Calculations on a Zn atom (bonded to 4 O; 2.98 Å from the defect) at an O vacancy holding two H (charge +2; as one H on metal and a hydroxyl; the missing O was bonded to 1 In, 1 Ga and 1 Zn; nearest metals In at 2.0 Å, Ga at 2.0 Å, Zn at 2.5 Å, Zn at 2.9 Å and Ga at 2.9 Å) in a-InGaZnO4 cooled at a rate of 3 × 10¹² K/s with r2SCAN (remark: not checked against measurements; a learned potential made the glass; without the cell's charged background, about 0.2 eV higher per unit of positive charge; with the core hole its sign may differ) yield an initial-state Zn 1s binding-energy shift (relative to its element's mean in the defect-free film) of 0.31 eV and an initial-state Zn 1s binding-energy shift (relative to the same atom without the defect) of 0.05 eV.
Calculations on the gas-phase reaction GaMe3 + HF → GaMe2F + CH4 with transition-state theory on ωB97M(2)//PBE0-D3(BJ) (remark: not checked against measurements; the barrier from the reactants' complex may be much higher) yield a log10 of the rate per molecule in s⁻¹ under 100 Pa of the co-reactant (200 °C) of 0.9, a log10 of the rate per molecule in s⁻¹ under 100 Pa of the co-reactant (300 °C) of 1.3 and a log10 of the rate per molecule in s⁻¹ under 100 Pa of the co-reactant (400 °C) of 1.6.
With HSE06, we obtain for P21/c Hf0.5Zr0.5O2 with 12.5% of the cations replaced by Te (zero stress, one Hf14Zr14Te4O64 special quasirandom structure (SQS)) (remark: not checked against measurements) a shortest edge of the pseudocubic cell of 5.179 Å, a middle edge of the pseudocubic cell of 5.194 Å and a longest edge of the pseudocubic cell of 5.372 Å.
Calculations on the band of the Si-Cl stretch of Cl bonded to Si (mixed with the skeletal bend at Si bonded to two C, Cl and O; one mode per cell) at the reacting site after the step O-H* + SiMe3Cl → O-SiMe2Cl* + CH4 on α-cristobalite SiO2(101) slab bearing 4.9 single silanols (≡Si-OH) per square nanometer of surface (lateral cell size 1.6 nm²) with rev-vdW-DF2 (remark: the product may have lower forms) yield a mean length of the stretching bonds of 2.127 Å.